DFT results

crystal & symmetry & case & theory & remark & result \\
\hline
(111) L12 FeNi$_3$ surface & - & 6.0 Å film & PBEsol & - & mean distance to the closest neighbouring atom 2.436 Å; film thickness (nucleus to nucleus) 3.983 Å; smallest interatomic separation 2.430 Å \\
(11$\bar{2}$0) TaNbC$_2$ surface & P$\bar{6}$m2 & 7.6 Å film & PBE & - & mean distance to the closest neighbouring atom 2.143 Å; film thickness (nucleus to nucleus) 5.985 Å; smallest interatomic separation 2.035 Å \\
Cu$_3$Sn & - & (0001)-oriented film, about 9 Å thick, with Rh for the outermost Sn & PBE & - & mean distance to the closest neighbouring atom 2.603 Å; out-of-plane distance between the outermost atoms 6.396 Å; distance from a substituted site to the nearest host atom in the film 2.592 Å \\
CoPtAuCu & Pmm2 & (110) surface, 6.7 Å film & PBE & - & mean distance to the closest neighbouring atom 2.603 Å; film thickness (nucleus to nucleus) 4.620 Å; smallest interatomic separation 2.536 Å \\
(11$\bar{2}$0) SrMn$_2$As$_2$ surface & P$\bar{3}$m1 & 5.9 Å film & PBEsol & not the ground state & mean distance to the closest neighbouring atom 2.495 Å; film thickness (nucleus to nucleus) 4.470 Å; smallest interatomic separation 2.350 Å \\
(100) Bi$_2$OSe$_2$ surface & P4/nmm & 4.0 Å film & PBEsol & - & mean distance to the closest neighbouring atom 2.450 Å; film thickness (nucleus to nucleus) 2.505 Å; smallest interatomic separation 2.093 Å \\
(001) Sc$_2$Pt surface & Pnma & 16.5 Å film & PBE & - & mean distance to the closest neighbouring atom 2.670 Å; film thickness (nucleus to nucleus) 15.11 Å; smallest interatomic separation 2.584 Å \\
(11$\bar{2}$0) CdZnO$_2$ surface & R3m & 5.0 Å film & PBEsol & - & mean distance to the closest neighbouring atom 1.940 Å; film thickness (nucleus to nucleus) 3.604 Å; smallest interatomic separation 1.847 Å \\
(110) Ti$_2$NbN$_3$ surface & I4/mmm & 8.6 Å film & PBEsol & - & mean distance to the closest neighbouring atom 2.064 Å; film thickness (nucleus to nucleus) 6.875 Å; smallest interatomic separation 1.989 Å \\
(110) Nb$_3$MoCo$_2$ surface & Fmm2 & 4.2 Å film & PBEsol & - & mean distance to the closest neighbouring atom 2.456 Å; film thickness (nucleus to nucleus) 2.918 Å; smallest interatomic separation 2.411 Å \\
(11$\bar{2}$0) PtAs$_2$ surface & P$\bar{3}$m1 & 9.0 Å film & PBE & - & mean distance to the closest neighbouring atom 2.491 Å; film thickness (nucleus to nucleus) 7.008 Å; smallest interatomic separation 2.464 Å \\
(11$\bar{2}$0) SnSi$_3$C$_4$ surface & P3m1 & 6.4 Å film & PBE & - & mean distance to the closest neighbouring atom 1.858 Å; film thickness (nucleus to nucleus) 5.657 Å; smallest interatomic separation 1.765 Å \\
WMoTe$_4$ & Pmn2$_1$ & 2D sheet, 2 layers & PBE+D3(BJ) & - & mean distance to the closest neighbouring atom 2.740 Å; out-of-plane distance between the outermost atoms 10.98 Å; average spacing between neighboring layers 6.823 Å \\
(010) orthorhombic Mo$_2$C surface & - & 6.1 Å film & PBE & - & mean distance to the closest neighbouring atom 2.073 Å; film thickness (nucleus to nucleus) 4.636 Å; smallest interatomic separation 2.035 Å \\
(110) rock salt TaC surface & Fm$\bar{3}$m & 11.1 Å film & PBE & - & mean distance to the closest neighbouring atom 2.189 Å; film thickness (nucleus to nucleus) 9.535 Å; smallest interatomic separation 2.103 Å \\
(100) LaNiAlSb surface & Pmn2$_1$ & 8.5 Å film & PBE & - & mean distance to the closest neighbouring atom 2.626 Å; film thickness (nucleus to nucleus) 6.657 Å; smallest interatomic separation 2.417 Å \\